DFT results

| Crystal | System | Theory | Remark | Shortest bond length Ru-Ru [Å] | Longest bond length Ru-Ru [Å] | Bond length Ru-Cl (to the adsorbate) [Å] |
|---|---|---|---|---|---|---|
| bare Ru(0001) | surface Ru atom (bonded to 9 Ru, and to Cl of the adsorbate; level with the adsorbate-free surface's top heavy atom; one of 3 alike) beside reacted SiHCl3 (split into Cl2Si (on Ru), H (on Ru) and Cl (on Ru)), coverage 0.99 per nm² | r²SCAN+rVV10 | other products may be lower | 2.58 | 2.71 | 2.48 |